1. Ga4AlAs2Bi3 (Imm2): DFT-LDA formation energy -0.11 eV/atom
2. Pb5SSe4 (C2/m): r2SCAN meta-GGA volume 28.9 Å³/atom
3. hexagonal Ca3Na3AsSb2 (#189): HSE06 hybrid DFT volume 27.5 Å³/atom
4. monoclinic Ti3ZrHf2N6 (#12), +0.8% uniaxial strain along [100]: DFT (PBEsol) (remark: without LO-TO splitting) highest zone-center phonon frequency 560 cm-1